With PBEsol ΔSCF on r2SCAN geometries, we obtain for a defect pair of an interstitial hydrogen atom and an interstitial fluorine atom (H_i–F_i) in ZnGaInO4 (P2/m, no. 10) (Ga and Zn ordered in rows, charge 0, atom: O with 1 H at 0.97 Å, 2 Ga at 1.84 to 2.06 Å and 1 F at 2.24 Å, 1.0 Å from the defect) (remark: such values missed their lab check) a ΔEB(O 1s) relative to the same site in the perfect lattice of 1.11 eV and an O 1s core-level binding energy shift relative to the average over O sites in the perfect crystal of 1.37 eV.